Computed values

Q: What does r2SCAN+rVV10 give for a ferroelectric Pca2_1 Hf0.5Zr0.5O2(001) film sandwiched between Mo(110) electrodes under short-circuit conditions (8 cation planes thick, ordered alloy, bcc Mo strained to fit the film, abrupt single-domain model, polarization counted from cubic fluorite, with 1/2 O removed and 1/2 F added for each outermost cation at its top interface, polarized away from the top interface) (remark: not checked against measurements; includes any change in the interface's reconstruction)?
A: The energy change from the stoichiometric interface (relative to O2 and F2 at 0 K, uncorrected) is 0.32 eV per O replaced.